First-principles data

crystal & space group & method & direct-transition absorption coefficient α(589 nm) [per μm] & ideal PCE at 0.5 μm absorber thickness (direct transitions only) [%] \\
\hline
sillenite Bi$_{25}$FeO$_{40}$ & P23 & r²SCAN+U shifted to the HSE06 gap & 0.00 & 7.7 \\
Cd$_2$Ru$_2$O$_7$ & Fd-3m & r²SCAN shifted to the HSE06 gap & 23 & 25.8 \\
Ba$_2$InSbO$_6$ & Fm-3m & r²SCAN shifted to the HSE06 gap & 0.00 & 2.5 \\
cubic Rb2NaRuF6 (rubidium sodium ruthenium fluoride) & Fm-3m & r²SCAN shifted to the HSE06 gap & 0.00 & 0.2 \\